According to rev-vdW-DF2, Al(C2H5)2Cl on Al/Co-terminated CoAl(110) has a shortest adsorbate-to-substrate Al–Co bond distance of 2.49 Å, a minimum Al(ads)-Al(surf) bond distance of 2.85 Å, a shortest adsorbate-to-substrate Cl–Co bond distance of 2.32 Å, a longest Al–C bond in the adsorbed species of 2.04 Å, a maximum C–C bond distance in the adsorbate of 1.53 Å and an Al–Cl bond distance in the adsorbate of 2.38 Å.